{"compound": "ordered TaWSe3Te0.5S0.5", "space_group": "Cm", "method": "DFT (LDA)", "remark": "doubtful: it includes the strain energy of another functional's geometry", "mixing energy relative to TaWSe3Te and TaWSe3S in the Pm structure [meV atom⁻¹]": 0.020}